First-principles data

With DFT (PBEsol), we obtain for beryllium telluride (P42/mnm) (at 4 gigapascals) a V/N of 22 Å^3/atom.
Calculations on In4P3Bi (P-43m) with PET-OMat-S+D3(BJ) (machine-learned potential) yield a V/N of 28 Å^3/atom.
Calculations on Mg2Cd3S3Se2 (R3m) (+1.5% biaxial strain in the (0001) plane) with PET-MAD-S 1.6+D3(BJ) (machine-learned potential) yield a V/N of 26 Å^3/atom.
Calculations on ordered Sn0.375Si0.125Ge0.5 (Amm2) (+1% biaxial strain parallel to (100)) with MACE-MPA-0 (machine-learned potential) yield a V/N of 28 Å^3/atom.